Relaxed structures from a DFT study of these cases:
- an As vacancy with added NH near the interface of Al2O3 on As-terminated In0.5Ga0.5As(001)
- an As vacancy near the interface of Al2O3 on As-terminated In0.5Ga0.5As(001)

They can include metastable forms and reference structures, such as a clean host or a free molecule. Learned potentials proposed many of the starting structures, and made any amorphous part.

A periodic cell (Al58As55Ga24H5In24NO81, net moment 1 μB), relaxed in r2SCAN:
248
Lattice="11.849 0 0 0 11.7451 0 -0.5169 -0.4714 31.2563" pbc="T T T"
As 0.934 0.746 0.211
As 7.932 2.057 0.214
As 4.139 4.728 0.208
As 8.114 7.746 0.256
As 10.657 4.869 0.42
H 5.246 5.755 0.385
As 0.682 6.529 0.506
As 3.465 9.367 0.625
As 9.593 9.71 0.642
In 11.808 2.771 1.558
In 5.787 8.736 1.56
Ga 2.65 11.485 1.601
Ga 8.513 0.019 1.748
In 5.722 2.965 1.684
Ga 2.63 5.736 1.913
Ga 9.006 5.967 1.876
In 11.69 8.638 1.896
As 4.1 1.331 3.025
As 10.078 1.411 3.111
As 7.387 4.44 3.123
As 4.181 7.219 3.199
As 7.242 10.196 3.221
As 1.412 4.138 3.307
As 1.395 10.164 3.316
As 10.133 7.317 3.534
Ga 8.689 2.858 4.59
In 5.649 -0.052 4.657
Ga 2.841 2.755 4.695
In 5.715 5.748 4.708
Ga 2.804 8.671 4.695
In 11.583 11.656 4.681
In 11.717 5.67 4.793
Ga 8.646 8.787 4.787
As 7.314 1.398 6.099
As 1.401 1.338 6.157
As 4.159 4.244 6.186
As 10.013 4.264 6.183
As 1.447 7.219 6.189
As 7.275 7.267 6.188
As 4.118 10.187 6.172
As 10.029 10.225 6.225
Ga 8.658 -0.043 7.63
In 11.657 2.823 7.643
Ga 2.787 5.743 7.633
Ga 8.663 5.792 7.626
In 11.659 8.699 7.634
Ga 2.744 11.627 7.645
In 5.756 2.812 7.667
In 5.707 8.739 7.685
As 4.115 1.358 9.118
As 10.031 1.38 9.117
As 1.395 4.323 9.111
As 7.309 4.338 9.126
As 4.112 7.221 9.119
As 10.031 7.252 9.107
As 1.393 10.169 9.13
As 7.316 10.237 9.125
In 5.717 -0.072 10.625
In 11.64 -0.088 10.581
Ga 2.759 2.852 10.57
Ga 8.684 2.873 10.569
In 5.681 5.768 10.622
In 11.62 5.78 10.583
Ga 2.747 8.673 10.59
Ga 8.689 8.762 10.58
As 1.371 1.424 12.035
As 7.294 7.282 12.02
As 4.142 10.131 12.038
As 7.283 1.482 12.067
As 4.093 4.282 12.118
As 10.078 4.261 12.067
As 1.331 7.255 12.081
As 10.066 10.219 12.087
Ga 2.755 -0.098 13.388
Ga 8.662 5.77 13.399
Ga 8.72 0.057 13.467
Ga 2.647 5.733 13.528
In -0.19 2.824 13.636
In 5.742 8.714 13.592
In -0.187 8.775 13.623
In 5.715 2.879 13.678
As 3.986 7.223 14.932
As 9.956 7.2 14.898
As 7.418 10.317 14.893
As 4.038 1.273 14.966
As 7.314 4.509 15.038
As 1.426 10.383 15
As 10.069 1.385 15.137
As 1.351 4.298 15.192
Ga 8.787 8.838 16.349
In 5.68 -0.169 16.402
Ga 8.67 3 16.443
Ga 2.843 8.886 16.356
Ga 2.859 2.777 16.545
In 11.488 5.832 16.518
In 5.546 5.868 16.527
In -0.201 -0.122 16.774
As 6.612 8.043 17.543
As 0.754 7.983 17.56
H 8.433 0.404 17.725
As 4.729 3.741 17.731
As 7.316 1.437 17.76
As 4.722 9.633 17.927
As 10.63 9.442 18.012
As 9.97 4.508 18.234
H 3.273 1.399 18.367
N 2.387 1.916 18.423
H 1.078 7.67 19.005
Al 2.951 3.664 19.337
O 9.549 -0.264 19.73
O 1.422 4.541 19.719
Al -0.181 3.718 19.826
O 6.871 5.858 19.802
O -0.03 1.927 19.866
Al 6.904 7.797 19.931
Al 1.597 1.163 20.003
Al 8.623 5.678 19.962
Al 7.438 1.735 20.193
O 6.925 9.563 20.221
O 4.446 0.343 20.271
O 8.759 7.448 20.391
Al 10.391 1.023 20.452
O 9.121 2.311 20.492
Al 8.288 10.646 20.525
Al 5.559 10.771 20.528
O 3.823 5.01 20.553
O 6.055 2.755 20.733
Al 5.445 5.667 20.836
O 7.055 0.141 20.89
Al 4.489 1.891 20.928
O 2.734 2.437 20.907
O 1.165 -0.185 21.043
Al 2.176 5.72 20.99
O 5.429 7.449 21.057
O 2.647 7.43 21.349
O 0.392 6.332 21.532
O 11.153 3.804 21.565
O 8.752 4.929 21.589
Al 9.857 8.221 21.619
O -0.285 8.863 21.763
O 9.143 9.848 21.855
Al 9.343 3.291 21.992
Al 4.125 8.274 21.971
O 4.717 10.004 21.968
O 10.534 0.733 22.232
Al 0.697 10.387 22.23
Al 1.097 7.803 22.302
O 6.253 5.107 22.389
Al 6.2 3.319 22.48
O 1.975 4.718 22.505
O 7.803 2.51 22.614
O 4.462 2.629 22.6
Al 0.187 4.957 22.59
Al 2.7 3.141 22.724
Al 7.931 5.883 22.898
O 1.969 9.369 22.923
O 9.305 7.144 22.96
Al 9.772 10.82 23.185
Al 11.399 1.828 23.339
O 1.234 2.362 23.334
Al 4.812 10.935 23.542
O 5.913 0.703 23.75
O 10.092 2.985 23.662
O 4.102 7.685 23.683
O -0.378 10.723 23.733
O 8.5 -0.001 23.966
Al 7.491 1.456 24.005
O 1.23 7.298 24.028
O 3.549 0.48 24.085
O 7.102 7.051 24.196
O 6.176 3.11 24.335
O -0.397 5.152 24.283
O 6.155 9.96 24.329
Al 4.648 1.911 24.427
O 8.323 4.847 24.368
Al 2.582 8.549 24.503
O 9.095 9.421 24.502
O 3.213 3.258 24.625
Al 8.828 7.697 24.594
Al 5.4 7.155 24.746
O 3.779 9.934 24.807
Al 9.967 4.287 24.883
Al 7.736 10.423 24.919
O -0.086 1.38 25.034
Al 6.701 4.609 25.108
Al 1.516 2.355 25.214
O 5.128 5.448 25.24
Al -0.126 -0.332 25.35
Al 0.826 6.084 25.264
Al 3.033 -0.334 25.638
O 7.931 1.619 25.793
Al 3.607 4.583 25.784
O 2.475 5.864 25.897
O 9.579 6.934 25.933
O 1.362 10.701 25.893
Al 5.339 9.809 25.953
O 0.963 3.635 26.246
O 2.464 1.255 26.267
O 4.956 1.932 26.25
O 5.339 8.053 26.287
O 2.241 8.401 26.271
O 10.316 -0.041 26.443
O 9.866 3.436 26.426
Al 9.578 1.624 26.556
O 7.13 10.218 26.557
Al 6.58 2.297 26.733
O 6.836 4.065 26.751
O 4.428 11.063 26.845
O 0.309 6.676 26.859
Al 10.603 7.501 27.219
O 11.162 9.199 27.243
Al 1.152 9.515 27.304
O 3.522 3.825 27.431
Al 2.15 6.945 27.434
Al 3.508 2.004 27.513
Al 1.095 3.619 27.976
Al 5.214 7.58 28.022
Al 10.636 10.772 27.96
O 3.839 6.487 28.212
Al 7.704 9.981 28.226
O 9.406 1.886 28.332
Al 9.695 3.669 28.269
Al 6.762 4.806 28.349
O 0.475 11.09 28.348
O 6.919 1.991 28.404
O 6.595 6.543 28.42
O 8.413 8.425 28.351
O 1.864 2.098 28.603
O 1.792 8.409 28.623
Al 4.761 11.179 28.612
O 11.348 4.06 28.695
O 1.679 5.255 28.691
O 9.064 11.072 28.7
O 8.473 4.871 28.759
O 10.355 6.716 28.815
O 4.712 9.117 28.763
O 4.465 1.298 28.874
Al 3.617 4.858 28.955
O 6.559 11.137 28.975
Al 8.45 6.824 29.084
Al 8.021 0.771 29.173
O 5.425 4.054 29.21
O 2.983 11.004 29.152
Al 1.559 0.424 29.322
Al -0.089 5.686 29.365
Al 3.066 9.243 29.559
Al 5.683 2.308 29.672
H 9.501 9.446 30.471

A periodic cell (Al58As55Ga24H5In24NO81, charge +1), relaxed in r2SCAN:
248
Lattice="11.849 0 0 0 11.7451 0 -0.5169 -0.4714 31.2563" pbc="T T T"
As 0.932 0.743 0.215
As 7.935 2.054 0.224
As 4.139 4.728 0.213
As 8.117 7.748 0.26
As 10.664 4.873 0.423
H 5.248 5.756 0.383
As 0.688 6.533 0.508
As 3.468 9.368 0.629
As 9.597 9.712 0.643
In 11.815 2.773 1.553
In 5.794 8.74 1.551
Ga 2.655 11.489 1.596
Ga 8.518 0.02 1.747
In 5.726 2.968 1.682
Ga 2.634 5.741 1.914
Ga 9.012 5.971 1.877
In 11.696 8.642 1.89
As 4.105 1.335 3.024
As 10.084 1.414 3.108
As 7.392 4.442 3.122
As 4.188 7.225 3.196
As 7.247 10.196 3.22
As 1.417 4.14 3.306
As 1.402 10.167 3.313
As 10.14 7.323 3.532
In 5.656 -0.049 4.647
Ga 8.697 2.862 4.58
Ga 2.849 2.76 4.687
In 5.721 5.752 4.697
Ga 2.812 8.675 4.686
In 11.59 11.66 4.67
In 11.723 5.674 4.783
Ga 8.652 8.792 4.779
As 7.322 1.4 6.093
As 1.411 1.34 6.15
As 4.167 4.25 6.182
As 10.019 4.269 6.177
As 1.454 7.223 6.182
As 7.282 7.269 6.182
As 4.126 10.191 6.167
As 10.037 10.23 6.219
Ga 2.754 -0.112 7.631
Ga 8.666 -0.037 7.616
In 11.667 2.826 7.624
Ga 2.796 5.751 7.618
Ga 8.669 5.796 7.612
In 11.666 8.703 7.615
In 5.767 2.819 7.65
In 5.715 8.741 7.669
As 4.129 1.365 9.108
As 10.039 1.389 9.106
As 1.405 4.328 9.097
As 7.318 4.343 9.12
As 4.12 7.226 9.113
As 10.038 7.259 9.096
As 1.4 10.174 9.118
As 7.327 10.236 9.114
Ga 2.777 2.867 10.545
In 5.73 -0.07 10.6
In 11.647 -0.083 10.553
Ga 8.697 2.881 10.551
In 5.689 5.772 10.608
In 11.623 5.778 10.555
Ga 2.756 8.685 10.567
Ga 8.69 8.757 10.563
As 1.378 1.438 12.005
As 7.301 7.281 12.018
As 4.154 10.138 12.023
As 7.291 1.49 12.053
As 4.105 4.286 12.114
As 10.081 4.276 12.061
As 1.349 7.241 12.058
As 10.077 10.221 12.067
Ga 2.794 -0.048 13.336
Ga 8.702 0.038 13.426
Ga 8.66 5.772 13.401
Ga 2.66 5.732 13.523
In -0.144 2.87 13.596
In -0.19 8.733 13.564
In 5.742 8.713 13.575
In 5.724 2.882 13.671
As 3.996 7.22 14.93
As 9.958 7.203 14.904
As 1.496 10.341 14.919
As 7.411 10.328 14.881
As 4.043 1.284 14.964
As 7.321 4.503 15.046
As 10.03 1.475 15.077
As 1.362 4.312 15.204
Ga 8.743 8.823 16.326
In 11.365 11.337 16.285
In 5.685 -0.154 16.401
Ga 2.874 8.873 16.372
Ga 8.642 3.034 16.523
In 11.489 5.836 16.523
In 5.544 5.852 16.528
Ga 2.855 2.77 16.553
As 0.763 8.005 17.549
As 6.617 8.034 17.546
H 8.441 0.405 17.747
As 4.726 3.723 17.738
As 7.315 1.427 17.797
As 4.738 9.639 17.919
As 10.661 9.507 17.986
As 9.974 4.524 18.245
H 3.249 1.369 18.357
N 2.361 1.883 18.406
H 1.061 7.739 19.009
Al 2.944 3.653 19.344
O 9.556 -0.276 19.737
O 1.416 4.532 19.713
O -0.039 1.909 19.84
Al -0.183 3.704 19.833
O 6.873 5.872 19.808
Al 6.905 7.804 19.945
Al 1.595 1.161 20.016
Al 8.623 5.687 19.979
Al 7.439 1.742 20.244
O 6.926 9.572 20.22
O 4.458 0.34 20.268
O 8.776 7.461 20.381
Al 10.391 1.014 20.468
O 9.13 2.312 20.493
O 3.82 5.01 20.543
Al 8.292 10.648 20.545
Al 5.571 10.779 20.565
O 6.043 2.76 20.735
Al 5.44 5.673 20.84
O 7.064 0.142 20.923
Al 4.486 1.885 20.936
O 2.732 2.431 20.897
O 1.156 -0.193 21.039
Al 2.174 5.716 20.99
O 5.424 7.457 21.055
O 2.644 7.426 21.345
O 0.389 6.325 21.53
O 11.154 3.796 21.565
O 8.75 4.931 21.596
Al 9.855 8.214 21.641
O -0.288 8.857 21.76
O 9.142 9.841 21.867
Al 9.343 3.29 22
Al 4.116 8.275 21.98
O 4.715 10.004 21.979
O 10.535 0.732 22.24
Al 0.692 10.383 22.237
Al 1.095 7.797 22.305
O 6.246 5.108 22.386
Al 6.189 3.321 22.486
O 1.975 4.713 22.5
O 7.792 2.5 22.596
O 4.452 2.624 22.601
Al 0.186 4.951 22.595
Al 2.697 3.139 22.741
Al 7.921 5.878 22.914
O 1.968 9.363 22.921
O 9.294 7.14 22.969
Al 9.763 10.8 23.213
O 1.227 2.36 23.336
Al 11.393 1.825 23.352
Al 4.806 10.932 23.559
O 5.906 0.701 23.746
O 10.082 2.983 23.666
O 4.097 7.678 23.686
O -0.381 10.715 23.74
O 8.492 -0.004 23.97
Al 7.484 1.455 24.006
O 1.225 7.292 24.028
O 3.543 0.475 24.092
O 7.095 7.049 24.2
O 6.176 3.105 24.331
O -0.401 5.146 24.284
O 6.15 9.96 24.34
Al 4.643 1.904 24.436
O 8.314 4.839 24.375
Al 2.576 8.543 24.511
O 9.087 9.42 24.508
O 3.209 3.254 24.628
Al 8.817 7.695 24.606
Al 5.392 7.147 24.754
O 3.773 9.927 24.814
Al 9.962 4.286 24.893
Al 7.729 10.425 24.934
O -0.088 1.373 25.04
Al 6.696 4.596 25.123
Al 1.511 2.349 25.223
O 5.125 5.439 25.244
Al 0.821 6.079 25.27
Al -0.129 -0.338 25.36
Al 3.029 -0.34 25.648
O 7.922 1.614 25.796
Al 3.602 4.578 25.792
O 2.471 5.86 25.898
O 9.575 6.926 25.935
O 1.359 10.695 25.898
Al 5.334 9.801 25.965
O 2.461 1.25 26.272
O 4.953 1.928 26.254
O 0.958 3.632 26.25
O 5.334 8.045 26.293
O 2.234 8.393 26.276
O 10.307 -0.047 26.445
O 9.86 3.429 26.431
Al 9.569 1.618 26.564
O 7.124 10.21 26.568
Al 6.575 2.285 26.747
O 6.831 4.053 26.762
O 0.303 6.67 26.863
O 4.425 11.06 26.85
Al 10.597 7.496 27.225
O 11.156 9.194 27.244
Al 1.146 9.508 27.31
O 3.518 3.819 27.436
Al 2.145 6.939 27.44
Al 3.503 1.999 27.522
Al 1.089 3.614 27.981
Al 5.209 7.572 28.029
Al 10.63 10.765 27.965
O 3.834 6.48 28.216
Al 7.699 9.973 28.238
O 9.4 1.88 28.339
Al 9.69 3.663 28.277
O 6.914 1.98 28.415
Al 6.757 4.799 28.36
O 6.591 6.537 28.428
O 8.413 8.417 28.353
O 0.468 11.085 28.351
O 1.859 2.092 28.607
O 1.786 8.402 28.628
Al 4.757 11.173 28.619
O 11.343 4.053 28.701
O 1.675 5.249 28.695
O 9.059 11.065 28.707
O 8.468 4.865 28.768
O 10.351 6.709 28.82
O 4.707 9.112 28.765
O 4.46 1.291 28.88
Al 3.611 4.852 28.961
O 6.554 11.129 28.987
Al 8.447 6.818 29.088
Al 8.017 0.763 29.183
O 5.419 4.046 29.217
O 2.977 10.997 29.154
Al 1.554 0.418 29.324
Al -0.093 5.681 29.369
Al 3.061 9.237 29.561
Al 5.677 2.301 29.681
H 9.501 9.447 30.471

A periodic cell (Al58As55Ga24H5In24NO81, charge -1), relaxed in r2SCAN:
248
Lattice="11.849 0 0 0 11.7451 0 -0.5169 -0.4714 31.2563" pbc="T T T"
As 0.938 0.747 0.209
As 7.934 2.06 0.204
As 4.139 4.725 0.2
As 8.114 7.741 0.252
As 10.653 4.857 0.415
H 5.246 5.752 0.383
As 0.677 6.521 0.501
As 3.467 9.364 0.619
As 9.594 9.705 0.64
In 11.807 2.765 1.564
In 5.784 8.729 1.566
Ga 2.65 11.479 1.602
Ga 8.515 0.015 1.745
In 5.723 2.959 1.682
Ga 2.628 5.729 1.909
Ga 9.005 5.957 1.873
In 11.688 8.629 1.898
As 4.102 1.323 3.023
As 10.077 1.402 3.112
As 7.385 4.433 3.122
As 4.18 7.209 3.199
As 7.245 10.191 3.219
As 1.414 4.132 3.306
As 1.393 10.156 3.316
As 10.131 7.306 3.532
Ga 8.687 2.85 4.596
In 5.649 -0.061 4.662
Ga 2.84 2.746 4.699
In 5.714 5.739 4.714
Ga 2.803 8.662 4.7
In 11.582 11.646 4.689
In 11.717 5.66 4.8
Ga 8.645 8.776 4.792
As 7.313 1.389 6.101
As 1.401 1.329 6.158
As 4.16 4.231 6.188
As 10.013 4.252 6.185
As 1.447 7.209 6.192
As 7.275 7.258 6.19
As 4.118 10.176 6.172
As 10.029 10.211 6.229
Ga 8.656 -0.056 7.639
Ga 2.786 5.729 7.641
Ga 8.663 5.781 7.636
In 11.658 8.685 7.65
In 5.753 2.8 7.68
In 11.656 2.81 7.656
In 5.708 8.73 7.695
Ga 2.743 11.615 7.654
As 4.114 1.342 9.125
As 10.032 1.361 9.121
As 1.396 4.308 9.117
As 7.311 4.325 9.131
As 4.114 7.206 9.119
As 10.031 7.236 9.116
As 1.394 10.158 9.136
As 7.315 10.229 9.131
In 5.716 -0.083 10.648
In 11.638 -0.106 10.602
Ga 2.752 2.829 10.588
Ga 8.683 2.853 10.582
In 5.681 5.756 10.633
In 11.622 5.762 10.602
Ga 2.75 8.656 10.602
Ga 8.694 8.757 10.597
As 7.295 7.271 12.02
As 4.138 10.117 12.049
As 1.371 1.399 12.052
As 7.288 1.464 12.083
As 10.089 4.226 12.072
As 4.092 4.266 12.119
As 1.328 7.248 12.084
As 10.062 10.208 12.104
Ga 2.724 -0.15 13.43
Ga 8.671 5.748 13.389
Ga 8.752 0.076 13.516
Ga 2.644 5.722 13.528
In 5.751 8.71 13.606
In -0.217 2.76 13.676
In 5.714 2.863 13.687
In -0.166 8.79 13.652
As 3.977 7.222 14.925
As 9.963 7.181 14.871
As 7.437 10.298 14.906
As 4.035 1.256 14.968
As 7.32 4.498 15.028
As 1.366 10.412 15.067
As 10.13 1.292 15.226
As 1.35 4.277 15.174
Ga 2.803 8.88 16.347
In 5.677 -0.194 16.4
Ga 8.693 2.957 16.395
Ga 8.809 8.796 16.37
Ga 2.884 2.797 16.539
In 11.483 5.81 16.5
In 5.553 5.88 16.51
In -0.018 -0.044 17.168
As 6.594 8.046 17.541
As 0.733 7.938 17.573
H 8.412 0.391 17.722
As 7.306 1.437 17.741
As 4.744 3.778 17.728
As 4.695 9.621 17.929
As 10.59 9.347 18.037
As 9.962 4.501 18.228
H 3.305 1.462 18.382
N 2.425 1.989 18.43
H 1.085 7.571 18.999
Al 2.959 3.693 19.339
O 9.548 -0.253 19.727
O 1.425 4.569 19.727
Al -0.183 3.755 19.83
O 6.861 5.851 19.796
Al 1.565 1.149 19.929
O -0.031 1.973 19.905
Al 8.615 5.677 19.946
Al 6.898 7.796 19.922
Al 7.429 1.734 20.165
O 6.921 9.564 20.215
O 4.444 0.347 20.265
Al 10.391 1.039 20.436
O 8.73 7.44 20.409
O 9.108 2.315 20.491
Al 8.286 10.647 20.506
Al 5.553 10.77 20.505
O 3.82 5.022 20.569
O 6.052 2.752 20.732
Al 5.445 5.67 20.835
O 7.052 0.143 20.875
Al 4.476 1.895 20.918
O 2.731 2.446 20.904
O 1.162 -0.165 21.04
Al 2.173 5.735 20.994
O 5.431 7.45 21.062
O 2.645 7.444 21.356
O 0.389 6.35 21.54
O 11.14 3.834 21.571
O 8.741 4.932 21.58
Al 9.855 8.231 21.598
O -0.286 8.879 21.764
O 9.137 9.856 21.848
Al 9.337 3.299 21.985
Al 4.129 8.282 21.965
O 4.716 10.011 21.962
O 10.523 0.743 22.226
Al 0.698 10.403 22.217
Al 1.093 7.821 22.303
O 6.251 5.111 22.393
Al 6.198 3.321 22.472
O 1.968 4.727 22.511
O 7.802 2.523 22.624
O 4.46 2.631 22.599
Al 0.182 4.974 22.592
Al 2.691 3.141 22.695
Al 7.934 5.895 22.882
O 1.965 9.386 22.927
O 9.315 7.151 22.954
Al 9.776 10.849 23.157
Al 11.398 1.836 23.328
O 1.233 2.366 23.335
Al 4.814 10.944 23.531
O 10.091 2.991 23.658
O 4.101 7.697 23.681
O -0.379 10.741 23.724
O 5.913 0.709 23.753
O 8.501 0.004 23.962
Al 7.492 1.46 23.999
O 1.229 7.312 24.03
O 3.548 0.488 24.081
O 7.104 7.06 24.19
O 6.17 3.119 24.335
O -0.398 5.163 24.287
O 6.156 9.965 24.321
Al 4.644 1.922 24.418
O 8.325 4.86 24.36
Al 2.583 8.562 24.497
O 9.1 9.425 24.5
O 3.21 3.265 24.623
Al 8.836 7.703 24.584
Al 5.403 7.168 24.738
O 3.78 9.944 24.804
Al 9.964 4.296 24.873
Al 7.741 10.423 24.907
O -0.096 1.395 25.033
Al 6.699 4.624 25.09
Al 1.518 2.367 25.205
O 5.126 5.462 25.236
Al -0.128 -0.321 25.339
Al 0.826 6.095 25.261
Al 3.033 -0.324 25.63
O 7.937 1.631 25.785
Al 3.607 4.592 25.773
O 2.474 5.873 25.896
O 9.579 6.945 25.932
Al 5.34 9.821 25.943
O 1.36 10.711 25.887
O 4.955 1.939 26.246
O 0.964 3.642 26.245
O 2.461 1.263 26.263
O 5.342 8.065 26.282
O 2.245 8.413 26.268
O 10.318 -0.035 26.439
O 9.868 3.449 26.419
Al 9.588 1.634 26.54
O 7.132 10.229 26.548
Al 6.582 2.312 26.716
O 6.837 4.08 26.737
O 4.427 11.072 26.841
O 0.312 6.687 26.859
Al 10.605 7.511 27.215
O 11.165 9.207 27.245
Al 1.154 9.526 27.299
O 3.523 3.835 27.425
Al 2.154 6.957 27.428
Al 3.512 2.013 27.503
Al 1.098 3.626 27.973
Al 5.216 7.59 28.015
Al 10.64 10.782 27.955
O 3.841 6.497 28.209
Al 7.705 9.993 28.216
O 9.411 1.894 28.32
Al 9.697 3.678 28.259
Al 6.765 4.816 28.336
O 0.479 11.1 28.346
O 6.922 2.004 28.39
O 6.597 6.552 28.413
O 8.411 8.435 28.352
O 1.867 2.106 28.602
O 1.796 8.42 28.619
Al 4.763 11.19 28.605
O 11.349 4.069 28.689
O 1.682 5.262 28.689
O 9.066 11.08 28.695
O 8.475 4.88 28.75
O 10.356 6.725 28.812
O 4.715 9.126 28.76
O 4.467 1.308 28.867
Al 3.62 4.866 28.948
O 6.56 11.148 28.965
Al 8.45 6.833 29.079
Al 8.025 0.784 29.159
O 5.429 4.066 29.201
O 2.988 11.013 29.153
Al 1.563 0.432 29.32
Al -0.086 5.696 29.357
Al 3.071 9.252 29.556
Al 5.688 2.319 29.661
H 9.504 9.442 30.468

A periodic cell (Al58As55Ga24H5In24NO81, charge +1), relaxed in HSE06:
248
Lattice="11.849 0 0 0 11.7451 0 -0.5169 -0.4714 31.2563" pbc="T T T"
As 0.911 0.707 0.218
As 7.979 2.071 0.222
As 4.17 4.728 0.227
As 8.123 7.747 0.269
As 10.666 4.841 0.428
H 5.275 5.755 0.419
As 0.676 6.506 0.544
As 3.45 9.313 0.628
As 9.607 9.692 0.652
In 11.817 2.744 1.566
In 5.785 8.732 1.563
Ga 2.651 11.45 1.595
In 5.732 2.929 1.688
Ga 8.537 0.007 1.753
Ga 2.643 5.717 1.927
Ga 9.009 5.934 1.877
In 11.689 8.616 1.917
As 4.114 1.292 3.019
As 10.102 1.384 3.125
As 7.393 4.402 3.124
As 4.203 7.197 3.203
As 7.259 10.172 3.214
As 1.423 4.107 3.307
As 1.406 10.134 3.322
As 10.139 7.28 3.536
Ga 8.704 2.825 4.597
Ga 2.853 2.714 4.693
In 5.728 5.715 4.707
Ga 2.819 8.637 4.7
In 11.603 11.621 4.69
In 5.665 11.657 4.653
In 11.729 5.636 4.789
Ga 8.654 8.751 4.791
As 7.329 1.354 6.1
As 1.425 1.292 6.167
As 4.182 4.199 6.181
As 10.038 4.226 6.187
As 1.459 7.176 6.189
As 7.29 7.221 6.194
As 4.147 10.146 6.174
As 10.054 10.182 6.225
Ga 8.681 -0.088 7.628
In 11.68 2.779 7.638
Ga 2.803 5.692 7.626
Ga 8.685 5.746 7.633
In 11.678 8.654 7.633
In 5.774 2.766 7.662
In 5.727 8.692 7.684
Ga 2.776 11.578 7.655
As 4.166 1.298 9.132
As 10.061 1.334 9.116
As 1.417 4.268 9.114
As 7.329 4.28 9.13
As 4.141 7.16 9.112
As 10.064 7.203 9.115
As 1.417 10.111 9.134
As 7.348 10.178 9.123
In 5.78 -0.131 10.636
In 11.669 -0.136 10.566
Ga 2.791 2.79 10.559
Ga 8.709 2.817 10.573
In 5.704 5.709 10.616
In 11.644 5.721 10.583
Ga 2.775 8.601 10.582
Ga 8.716 8.705 10.586
As 1.394 1.371 12.028
As 7.316 7.212 12.024
As 4.2 10.048 12.017
As 7.355 1.404 12.108
As 4.135 4.205 12.116
As 10.089 4.218 12.076
As 1.37 7.167 12.09
As 10.111 10.168 12.083
Ga 2.816 -0.164 13.325
Ga 8.666 5.713 13.431
Ga 8.8 -0.022 13.523
Ga 2.678 5.62 13.54
In -0.161 2.799 13.61
In 5.772 8.629 13.595
In -0.164 8.691 13.581
In 5.753 2.806 13.67
As 4.075 1.182 14.932
As 4.037 7.1 14.936
As 9.985 7.163 14.898
As 7.441 10.246 14.898
As 1.515 10.261 14.914
As 7.351 4.39 15.08
As 10.186 1.355 15.203
As 1.366 4.19 15.23
Ga 2.912 8.79 16.327
Ga 8.841 8.815 16.34
In 5.695 11.487 16.394
Ga 8.747 2.941 16.528
In 5.527 5.676 16.534
In 11.526 5.808 16.493
In 0.04 -0.151 16.646
Ga 2.668 2.403 16.566
As 6.626 7.927 17.507
As 0.781 7.984 17.522
H 2.463 0.235 17.624
As 4.553 3.481 17.722
H 8.462 0.311 17.771
N 1.744 0.944 17.797
As 7.339 1.336 17.761
As 4.755 9.526 17.895
As 10.742 9.541 17.959
As 9.988 4.55 18.226
H 1.098 7.679 18.971
Al 3.03 3.994 19.399
Al 1.495 1.101 19.706
O -0.033 2.055 19.676
O 1.438 4.73 19.724
Al -0.14 3.834 19.829
O 6.877 5.858 19.812
O 9.671 -0.249 19.857
Al 6.949 7.821 19.905
Al 8.62 5.626 19.986
O 4.538 0.31 20.231
Al 7.433 1.735 20.179
O 6.99 9.601 20.181
O 2.739 2.39 20.255
Al 10.415 1.183 20.398
O 9.067 2.408 20.378
O 8.783 7.413 20.378
O 3.824 5.18 20.545
Al 8.363 10.672 20.57
Al 5.658 10.806 20.595
Al 4.419 1.919 20.709
O 6.043 2.731 20.707
O 1.004 -0.112 20.911
Al 5.481 5.731 20.864
O 7.136 0.153 20.953
Al 2.147 5.882 21.025
O 5.483 7.5 21.079
O 2.651 7.569 21.373
O 11.226 3.902 21.561
O 8.763 4.872 21.603
O 0.4 6.447 21.573
Al 9.846 8.16 21.616
O -0.345 8.911 21.769
O 9.086 9.761 21.915
Al 9.412 3.182 22.01
Al 4.179 8.328 21.98
O 4.765 10.045 22.003
O 10.522 1.321 22.144
Al 0.587 10.486 22.142
Al 1.089 7.938 22.321
O 4.298 2.683 22.417
Al 6.164 3.273 22.437
O 6.238 5.085 22.374
O 2.002 4.844 22.511
O 7.811 2.494 22.634
Al 0.182 5.061 22.62
Al 7.913 5.824 22.874
O 1.865 9.527 22.927
Al 2.758 3.362 22.967
O 9.276 7.113 22.978
Al 11.434 2.094 23.37
O 1.297 2.522 23.403
Al 9.635 10.48 23.394
O 11.326 10.876 23.632
Al 4.792 10.992 23.567
O 5.896 0.755 23.708
O 10.117 3.216 23.737
O 4.081 7.763 23.686
O 8.465 -0.118 24.002
Al 7.521 1.384 23.962
O 1.233 7.418 24.032
O 3.552 0.541 24.124
O 7.045 7.072 24.189
O 6.057 3.167 24.267
O -0.356 5.278 24.32
O 8.257 4.911 24.41
O 6.098 10.015 24.399
Al 4.661 1.933 24.473
Al 2.541 8.662 24.497
Al 8.759 7.565 24.634
O 9.009 9.31 24.636
O 3.284 3.34 24.699
Al 5.357 7.198 24.761
O 3.738 9.999 24.814
O -0.073 1.473 25.01
Al 9.945 4.491 24.968
Al 7.664 10.385 25.028
Al 6.63 4.618 25.09
Al -0.158 -0.232 25.275
Al 1.51 2.399 25.283
O 5.094 5.503 25.273
Al 0.833 6.227 25.281
Al 3 -0.284 25.655
O 7.927 1.657 25.74
O 1.304 10.754 25.826
Al 3.602 4.66 25.881
O 2.457 5.93 25.923
O 9.616 6.811 25.928
Al 5.261 9.83 26.005
O 2.464 1.297 26.299
O 4.969 1.934 26.272
O 0.99 3.665 26.313
O 5.282 8.078 26.304
O 2.212 8.471 26.264
O 10.31 0.031 26.4
Al 9.569 1.708 26.535
O 9.845 3.518 26.455
O 7.061 10.198 26.636
Al 6.592 2.308 26.736
O 6.796 4.076 26.735
O 0.308 6.757 26.885
O 4.37 11.091 26.881
O 11.118 9.232 27.218
Al 10.568 7.519 27.252
Al 1.109 9.563 27.283
O 3.532 3.852 27.482
Al 2.133 7.018 27.455
Al 3.515 2.028 27.558
Al 10.63 10.824 27.915
Al 1.096 3.633 28.036
Al 5.187 7.598 28.041
O 3.807 6.514 28.235
O 9.405 1.91 28.313
Al 9.689 3.697 28.298
Al 6.746 4.833 28.336
O 8.451 8.41 28.32
Al 7.701 9.966 28.28
O 0.475 11.119 28.311
O 6.928 1.985 28.396
O 6.574 6.57 28.417
O 1.876 2.109 28.642
O 1.776 8.471 28.611
Al 4.758 11.201 28.647
O 11.343 4.065 28.731
O 1.667 5.263 28.743
O 9.061 11.084 28.671
O 8.451 4.896 28.759
O 10.355 6.713 28.837
O 4.698 9.142 28.77
O 4.483 1.317 28.899
Al 3.595 4.888 29.005
O 6.559 11.132 29.022
Al 8.447 6.826 29.112
Al 8.026 0.777 29.176
O 5.444 4.07 29.227
O 2.986 11.035 29.203
Al 1.55 0.431 29.345
Al -0.097 5.687 29.411
Al 3.051 9.271 29.572
Al 5.71 2.331 29.682
H 9.525 9.43 30.483
